Computed values

Calculations on triclinic As$_{2}$BeMgP$_{2}$PbSn (space group P1, No. 1) with PBEsol+D3 (remark: doubtful: it includes the strain energy of another functional's geometry) yield an enthalpy of mixing ΔH$_{mix}$ from the P1 end members MgBeSn$_{2}$P$_{2}$As$_{2}$ and MgBePb$_{2}$P$_{2}$As$_{2}$ of -5.529 meV/atom.